Simulation summary

Task: estimate the transition-state theory on r²SCAN on r²SCAN+rVV10 geometries result for one Xe atom in low-density amorphous form of SiO2 (remark: not checked against measurements; the glass is a bond-switching model; may hold only below about 10^4 Pa; uncertain by an order of magnitude or more; a real film may be far more permeable; in some cells the top is approximate, as no saddle converged).
Answer: 5-cell median of log₁₀ permeability at 25 °C in the dilute limit, with permeability in mol·m/(m²·s·Pa) -26.9

Q: What does RPBE//rev-vdW-DF2 give for SiH3Cl(ads) on NbSi2(10-12) with Si termination (remark: the same calculation in rev-vdW-DF2 missed its lab check; some starts fell apart, so it may be short-lived)?
A: The energy of adsorption (negative = exothermic) is -0.22 eV and the formation energy (gas-phase references: SiH4, HCl, H2) is -0.90 eV.

Task: estimate the rev-vdW-DF2 result for the reaction Ru(PhEt)(chd)* → Ru(chd)* + PhEt* on Ru(10-15) (PhEt: ethylbenzene, chd: 1,3-cyclohexadiene) (remark: this method missed its lab check; the barrier may be too low, as DFT didn't follow the whole path).
Answer: transition-state energy relative to the gas-phase reactant -5.40 eV

Q: What does DFT (r2SCAN) give for an O atom (bonded to 1 In, 1 Ga and 1 Zn; 3.35 Å from the defect) at an O vacancy holding one H (charge -1; as H on metal; the missing O was bonded to 2 In and 2 Zn; nearest metals In at 1.7 Å, Zn at 1.8 Å, In at 2.1 Å, Zn at 2.3 Å and Ga at 3.4 Å) in low-density non-crystalline InGaZnO4 (mass density 5.24 g/cm³) (remark: such values missed their lab check; a learned potential made the glass; it may ionize in a larger cell; metals trap two of the electrons, and in HSE06 such forms are almost never as stable as charge +1; the sign means little, as η is near 1)?
A: The ¹⁷O quadrupolar coupling constant C_Q is -3.19 MHz and the quadrupolar asymmetry parameter η_Q is 0.96.

Q: What does harmonic transition-state theory on optB88-vdW//rev-vdW-DF2 give for SiBr3CH3* → SiBr2CH3* + Br* on the Si-terminated tetragonal WSi2(112) surface (remark: the same calculation in rev-vdW-DF2 missed its lab check on barriers)?
A: The log10 k_fwd (s⁻¹) at 200 °C is 7.5, the log10 k_fwd (s⁻¹) at 300 °C is 8.4, the log10 k_fwd (s⁻¹) at 400 °C is 9.1, the log₁₀(k_−1/s⁻¹), reverse step, per site with θ = 1 for each reacting adsorbate, T = 300 °C is -4.9 and the log10 of the reactive sticking coefficient at 300 °C is -3.3.

Task: estimate the ωB97M-V//ωB97X-D3(BJ) result for the gas-phase ion-pair formation e⁻ + TiCl4(OMe2) → TiCl3(OMe2)⁺ + Cl⁻ + e⁻ (remark: not checked against measurements).
Answer: thermochemical threshold E_th(0 K) 6.70 eV

Task: estimate the DFT (r2SCAN) result for Y at the position of one Al atom in amorphous Al2O3 between Mo(110) electrodes (2.7 Å from the outermost electrode plane at interface 1, site bonded to 4 O, 8.9×10¹³ cm⁻²) (remark: one site in one model; includes a wider rearrangement of the stack; another form of the defect shifts it differently; only its sign was checked against measurements).
Answer: electron barrier shift (positive for an increase in effective work function) 0.33 eV

Task: estimate the B2GP-PLYP-D3(BJ)//ωB97X-D3(BJ) result for gaseous AlCl3(NHMe2) (name: trichloro(dimethylamine)aluminium) (remark: not checked against measurements; the ion is at best metastable).
Answer: VDE (anion) 1.52 eV

Q: What does r²SCAN+rVV10 give for lone rhenium adatom on suspended monolayer 1H-MoSe2 with a molybdenum monovacancy (as adsorbed)?
A: The q_Bader(Re) is 0.72 e, the Hirshfeld spin moment of Re is 0.32 Bohr magnetons, the net magnetic moment (spin) is 1 Bohr magnetons and the shortest Re-Se distance is 2.50 Å.

Task: estimate the ωB97M-V/SMD//B3LYP-D4 with no outer waters result for aqueous-phase [TiCl(OH)4]− (singlet, trigonal-bipyramidal structure).
Answer: Ti–Cl Wiberg bond index 0.36, smallest Wiberg bond order among the Ti–OH bonds 0.85 and Ti–OH Wiberg bond order (highest value) 0.95

Q: What does DFT (r2SCAN) give for Al on Ti's site in a stack of amorphous HfO2 and amorphous SiO2 between TiN(001) electrodes with 1.7 more O per nm² (in the electrode's outer plane at interface 1 (with the amorphous HfO2), at a site bonded to 5 N + 1 O, 8.6×10¹³ per cm²) (remark: one site in one model; not checked against measurements)?
A: The E_f at the electrode Fermi level, relative to fcc Al and hcp Ti is 1.44 eV.

Q: What does LAK give for L12 ZrRh3 (remark: not checked against measurements)?
A: The total Fermi surface area, summed over both spins is 41.3 Å⁻², the Fermi velocity averaged over the Fermi surface is 5.76 ×10⁵ m/s and the N(E_F) is 0.789 states/(eV atom).

Q: What does ωB97M-V//ωB97X-D3(BJ) give for the gas-phase oxidative addition Mo(CH2CHCH2)Cp(CO) + H2O → MoH(CH2CHCH2)Cp(OH)(CO) (remark: this method missed its lab check on transition metals' reaction enthalpies)?
A: The Δ_rH(298 K) is -38.3 kJ mol⁻¹, the Gibbs free energy of reaction at 100 °C and 1 bar is 23.7 kJ mol⁻¹, the Gibbs free energy of reaction at 200 °C and 1 bar is 40.0 kJ mol⁻¹, the Gibbs free energy of reaction at 300 °C and 1 bar is 56.1 kJ mol⁻¹ and the Gibbs free energy of reaction at 400 °C and 1 bar is 72.0 kJ mol⁻¹.

Task: estimate the r²SCAN+rVV10 with HSE06 band edges + a hydrogenic model with r²SCAN's band mass result for the sodium interstitial in 2H-WSe2 (remark: a lower state may be missing).
Answer: ε(+/0) − E_v 1.45 eV and E_c − ε(+/0) 0.06 eV

Q: What does DFT (PBEsol) give for Ru solute substituting for Rh at the 60° dislocation with Burgers vector 1/2⟨110⟩ in cubic Rh in #225 (1/2⟨110⟩(111) slip system, dislocation line along ⟨110⟩, one defect every 8.0 Å along the dislocation)?
A: The Ru nearest-neighbour distance in bulk is 2.65 Å and the Löwdin partial charge of Ru in bulk material is 0.19 e.

Task: estimate the r²SCAN+rVV10 result for an unsupported (0001) slab of corundum-type α-Ga2O3 (space group R-3c) containing 6 cation layers (indexed with a = 5.0 Å, b = 5.0 Å, c = 13.4 Å, coverage of 1 H2O per 22 Å² on each surface) (remark: this method missed its lab check).
Answer: specific surface energy (mean of both faces, relative to the crystal and free H2O at 0 K) 0.54 J/m² and ΔE_ads per H2O vs. the bare slab (exothermic if negative) -1.295 eV

Q: What does LAK on r²SCAN geometries give for an In atom (bonded to 5 O; 3.22 Å from the defect) at an O vacancy holding one H (charge +1; as H on metal; the missing O was bonded to 3 In and 1 Zn; nearest metals Zn at 1.8 Å, In at 2.2 Å, In at 2.4 Å, In at 2.6 Å and In at 3.2 Å) in amorphous oxide with a metal composition of In:Ga:Zn = 2:1:2 (remark: such values missed their lab check, which had only other elements; a learned potential made the glass; the sign means little, as η is near 1)?
A: The indium-115 quadrupolar coupling C_Q is -186 MHz.

Task: estimate the LC-ωPBE-D3(BJ)/SMD//B3LYP-D4 result for aq. H2O2 oxidation of GaCl2(H2O)-PH2 (Ga-P bond, GaP cluster model) (stepwise oxidation mechanism, 3 additional explicit waters, etchant concentration 1 mol/L) (remark: this method missed its lab check; includes the metal's uptake of water; the metal may hold too few waters).
Answer: G(TS4) − G(separated reactants) for Ga-P cleavage at 25 °C -308.6 kJ mol⁻¹ and Gibbs free energy of the product complex relative to the separated reactants at 25 °C -343.7 kJ mol⁻¹

Q: What does RPBE//r²SCAN+rVV10 give for the ligand transfer O* + SO2Cl2 → O-SO2Cl* + Cl*, which hands Cl to a top Hf atom (originally bonded to 6 O) on clean m-HfO2(-111) (A = 1.31 nm² per surface cell) (remark: not checked against measurements; the ligand ends on another atom)?
A: The reaction energy from the separated reactants to the product is -0.80 eV and the reaction energy relative to the separated reactants, at the most favorable site found is -1.35 eV.

Q: What does HSE06 ΔSCF on r²SCAN geometries give for a vacancy–hydrogen defect pair (V_N–H_i) in zinc-blende BN (charge 0, atom: N with 4 B at 1.52 to 1.56 Å, 2.1 Å from the defect) (remark: such values missed their lab check)?
A: The N 1s core-level shift relative to the perfect crystal is -0.27 eV.

Task: estimate the HSE06 ΔSCF on r²SCAN geometries result for a Zn atom (neighbours O at 1.91, 1.93, 1.95 and 1.97 Å; nearest metal Zn at 2.78 Å; 2.51 Å from the defect) at interstitial H (charge +1; as a hydroxyl; nearest metals Zn at 2.4 Å, Zn at 2.5 Å, Zn at 2.5 Å, Zn at 2.5 Å and In at 2.6 Å) in amorphous In-Zn-O with In:Zn = 1:3 (remark: not checked against measurements; a learned potential made the glass; without the cell's charged background, about 0.2 eV higher per unit of positive charge).
Answer: Zn 2p XPS binding energy shift vs. the mean over Zn atoms in the defect-free film 0.19 eV

Task: estimate the optB88-vdW//rev-vdW-DF2 result for CN adsorbed on IrSi(011) with Si termination (axes b < a < c) (lateral cell area: 1.57 nm²) (remark: not checked against measurements).
Answer: average formation energy per adsorbate at a coverage of 0.6 nm⁻², relative to gas-phase CH4, NH3 and H2 2.27 eV, average formation energy per adsorbate at a coverage of 2.5 nm⁻², relative to gas-phase CH4, NH3 and H2 2.21 eV, average formation energy per adsorbate at a coverage of 5.1 nm⁻², relative to gas-phase CH4, NH3 and H2 2.28 eV and average formation energy per adsorbate at a coverage of 10.2 nm⁻², relative to gas-phase CH4, NH3 and H2 2.60 eV

Q: What does optB88-vdW//r²SCAN+rVV10 give for the reaction O-H* + MoO2Br2 → O-MoO2Br* + HBr on amorphous Al2O3 with 7.2 OH per nm² (1.11 nm² cell) (remark: not checked against measurements; one patch of a glass that a learned potential made; other bonds change too; the slab has a lower form)?
A: The ΔE_rxn (separated reactants → adsorbed products) is -1.46 eV, the reaction energy between isolated reactants and isolated products is -0.93 eV and the energy of desorption of the volatile product is 0.53 eV.

Q: What does RPBE//r²SCAN+rVV10 give for the reaction O-H* + Hf(NMe2)4 → O-Hf(NMe2)3* + HNMe2 (first ligand exchange) on OH/H-terminated Ge(100)-(2×1), one of each per dimer, with all OH groups on the same side of the dimer row (lateral cell area of 1.28 nm²) (remark: not checked against measurements)?
A: The E_ads before reaction (negative = bound) is 0.69 eV, the energy of the separated products relative to the separated reactants is -0.48 eV, the E_rxn with the gaseous product still adsorbed, relative to the separated reactants is -0.56 eV and the energy required to desorb the gaseous product is 0.08 eV.